| compound | case | theory | lattice constant a [Å] | lattice constant b [Å] | mean distance to the nearest neighbour [Å] | height between the outermost atoms [Å] |
|---|---|---|---|---|---|---|
| Ga₃In₃Se₄Te₂ | 2D form | r2SCAN meta-GGA | 3.994 | 20.79 | 2.569 | 5.613 |